Compound  Space group  System  observed  Method  Theoretical energy band gap [eV]
Zr₂SnPtSe₈  P3m1  -  -  HSE06+D3(BJ)  0.6
BeS  P4/nmm  on the lattice of BeSe  unstrained BeS (F-43m): band gap 5.5 eV  r2SCAN+D3(BJ)  4.1